Simulation summary

We ran DD-r2SCANH with spin-orbit coupling on orthorhombic YBO3 (space group C222_1) and found that its DD-r²SCANH E_g(min. direct) − E_g(fundamental) is 0.02 eV.
We ran hybrid DFT (HSE06) on orthorhombic Cs2RbAuGe4 (space group Pmn2_1) and found that its calculated smallest valence-to-conduction band separation at the same k-point is 1.47 eV.
We ran DFT (PBE) on Re3Be2Si4 (space group Fddd) and found that its volume is 12 Å³ per atom.
We ran r2SCAN+rVV10 on rhombohedral KY(CO3)2 (space group R-3) and found that its bulk elastic modulus is 49 GPa.
We ran DFT (r2SCAN) on orthorhombic Mg2MnAs2 (space group Ibam) and found that its mass per unit volume is 4.29 g/cm3, its formation energy with respect to competing phases is 17 meV/atom and its E_coh per atom is 3.12 eV/atom.
When MgZrAs2 (space group R-3m) is calculated with the RPA on formation and cohesion (on PBEsol's orbitals) (remark: from hcp Zr and grey As), the RPA formation energy is -0.90 eV/atom.
When trigonal Be4UN4 (space group P-3m1) is calculated with DFT (r2SCAN) (remark: the magnetic order is undecided), the maximum local magnetic moment is 0.64 μB, the magnetization is 0.11 T, the abs((N_↑ − N_↓)/(N_↑ + N_↓)) at E_F is 25 % and the ferromagnetic stabilization energy relative to the lowest competing magnetic order is 0.0 meV per magnetic atom.
When hexagonal La5Sn3Br (space group P6_3/mcm) is calculated with DFT (PBE), the magnetization M is 0.2 μ_B/atom.
When LaPt4Cd (space group P4/mmm) is calculated with DFT (r2SCAN), the mass per unit volume is 15.69 g/cm3, the formation energy with respect to competing phases is 186 meV/atom, the E_coh per atom is 5.33 eV/atom and the DOS at E_F is 0.36 per eV per atom.
We ran DFT (r2SCAN) on trigonal Ti2CrC3 (space group P-3m1) and found that its maximum local magnetic moment is 1.59 μB, its magnetization is 0.00 T, its abs((N_↑ − N_↓)/(N_↑ + N_↓)) at E_F is 0.0 % and its ferromagnetic stabilization energy relative to the lowest competing magnetic order is -6 meV per magnetic atom.
We ran r2SCAN+rVV10 on CsInSnTe4 (space group I-4) and found that its mass per unit volume is 5.08 g/cm3 and its E_coh per atom is 3.00 eV/atom.
We ran DFT (r2SCAN) on rhombohedral Li8MnO6 (space group R-3) and found that its mass per unit volume is 2.89 g/cm3, its formation energy with respect to competing phases is 31 meV/atom and its E_coh per atom is 4.25 eV/atom.
When hexagonal U3TiBi3Sb2 (space group P6_3/mcm) is calculated with DFT (r2SCAN), the maximum local magnetic moment is 2.68 μB, the magnetization is 0.14 T, the abs((N_↑ − N_↓)/(N_↑ + N_↓)) at E_F is 7 % and the ferromagnetic stabilization energy relative to the lowest competing magnetic order is -24 meV per magnetic atom.
We ran DFT (r2SCAN) on hexagonal U2TaC3 (space group P6_3/mmc) and found that its volume is 13 Å³ per atom.
When C15 KBi2 is calculated with DFT (PBEsol), the resistivity of a square wire of width 8 nm at 300 K is 46.5 micro-ohm cm.
When hexagonal BaLa2Zn3Sn3 (space group P6_3/mmc) is calculated with DFT (r2SCAN), the mass per unit volume is 6.36 g/cm3, the formation energy with respect to competing phases is 26 meV/atom, the E_coh per atom is 3.38 eV/atom and the DOS at E_F is 0.54 per eV per atom.